Q: What does rev-vdW-DF2 give for the band of the Si-O stretch of OH bonded to Si (mixed with the motion of the slab's own bonds; 3 modes per cell) at the reacting site after the step Y-O-H* + HfCl4 → Y-O-HfCl3* + HCl (earlier: YCp3 binds at O-H and loses Cp as CpH, then H2O replaces the grafted group's Cp with OH, releasing CpH (twice)) on OH-terminated α-cristobalite SiO₂(101) with 4.9 single Si-OH groups per nm² (lateral cell size 1.6 nm²) (remark: not checked against measurements; one OH had gained or lost an atom beforehand, which the equation doesn't show; the product may have lower forms)?
A: The surface-normal component of the infrared intensity per cell is 250 km/mol.

Task: estimate the HISS result for Zn substituting for Ga near the Si₃N₄/GaN interfaces on both polar faces (Ga-face GaN(0001)/Si₃N₄, interface no. 1, 3.5 Å on the GaN side) (remark: one site in one model; shallow levels aren't counted).
Answer: lowest-energy charge state with the Fermi level at the GaN valence band edge 0.00 e and stable charge state for the Fermi level at the GaN conduction band minimum -1 e